First-principles data

[DFT (PBEsol)] TiAu4 [C2/m, #12], Au-site Ge, 1-in-24 replacement: substitution energy = 1.15 eV